Q: What does HSE06 give for BaYAuSeS2 in Cmcm?
A: The theoretical band gap is 2.30 eV.

Task: estimate the HSE06 result for Cs2Y2USe6 in C2/m.
Answer: theoretical band gap 2.53 eV